Computed values

reaction cyclo[C(C)CCC(CC)CHCH]* → cyclo[C(C)CCC(C)CHCH]* + C* on Ru(10-15) by rev-vdW-DF2 (remark: not checked against measurements) => reaction energy for separately adsorbed reactants and products 0.14 eV
the reaction CH2C(O)CHC(CH)O* → CH2C(O)CHC(C)O* + H* on Mo(321) by optB88-vdW//rev-vdW-DF2 (remark: not checked against measurements) => reaction energy for separately adsorbed reactants and products -0.65 eV
amorphous SiO2 with 4.1 OH per nm², reaction O-[C3H9Si]* + Hf(OiPr)4 → O-Hf(OiPr)3* + [C3H9Si]OiPr (Hf(OiPr)4 = tetraisopropoxohafnium) at a full inhibitor layer of (dimethylamino)trimethylsilane (bound by SiMe3(NMe2) + H* → SiC3H9* + C2H7N; 2.8 per nm²), less one molecule per cell,, 1.45 nm² cell by optB88-vdW//r²SCAN+rVV10 (remark: not checked against measurements; one patch of a glass that a learned potential made; the slab has a lower form) => energy change of reaction from isolated reactants to adsorbed products -1.09 eV, overall energy change of reaction from isolated reactants to isolated products -0.74 eV